{"compound": "RbSb2S4", "space_group": "P-1", "method": "DFT-PBE", "hole effective mass (harmonic mean over directions) [m_e]": 1.212}